DFT results

We ran RPBE on an isolated Al adatom at an Bi-alloyed A-type step edge on Al(111) (Bi in alternate edge sites) (remark: the same calculation in r2SCAN+rVV10 missed its lab check on barriers; the adatom is metastable, as it's lower once it enters or rearranges the surface; the added element's arrangement is assumed) and found that its hopping barrier on the upper terrace is 0.065 eV, its hopping barrier along the step's foot is 0.184 eV, its barrier for descending the step by a hop, from its upper edge is 0.482 eV, its Ehrlich-Schwoebel barrier by a hop (descent saddle less terrace saddle) is 0.564 eV, its barrier for descending the step by exchange, from its upper edge is 0.024 eV and its Ehrlich-Schwoebel barrier by exchange (descent saddle less terrace saddle) is 0.106 eV.
We ran RPBE on a single iridium adatom at a close-packed step of Au(100) (remark: the same calculation in r2SCAN+rVV10 missed its lab check on barriers; the adatom is metastable, as it's lower once it enters or rearranges the surface; it may sink or react before it hops; functionals disagree on its spin) and found that its hopping barrier on the upper terrace is 1.327 eV, its hopping barrier along the step's foot is 0.541 eV, its barrier for descending the step by a hop, from its upper edge is 1.455 eV, its Ehrlich-Schwoebel barrier by a hop (descent saddle less terrace saddle) is 0.061 eV, its barrier for descending the step by exchange, from its upper edge is 0.113 eV and its Ehrlich-Schwoebel barrier by exchange (descent saddle less terrace saddle) is -1.281 eV.
When a single Mn adatom at an A step (with a square microfacet) of Ag(111) is calculated with PBEsol (remark: the same calculation in r2SCAN+rVV10 missed its lab check on barriers; the adatom is metastable, as it's lower once it enters or rearranges the surface), the hopping barrier on the upper terrace is 0.056 eV, the hopping barrier along the step's foot is 0.365 eV, the barrier for descending the step by a hop, from its upper edge is 0.494 eV, the Ehrlich-Schwoebel barrier by a hop (descent saddle less terrace saddle) is 0.471 eV, the barrier for descending the step by exchange, from its upper edge is 0.230 eV and the Ehrlich-Schwoebel barrier by exchange (descent saddle less terrace saddle) is 0.207 eV.
When a single In adatom at a close-packed step of Nb(110) is calculated with PBEsol (remark: the same calculation in r2SCAN+rVV10 missed its lab check on barriers), the hopping barrier on the upper terrace is 0.124 eV, the hopping barrier along the step's foot is 0.271 eV, the barrier for descending the step by a hop, from its upper edge is 0.592 eV, the Ehrlich-Schwoebel barrier by a hop (descent saddle less terrace saddle) is 0.437 eV, the barrier for descending the step by exchange, from its upper edge is 0.648 eV and the Ehrlich-Schwoebel barrier by exchange (descent saddle less terrace saddle) is 0.493 eV.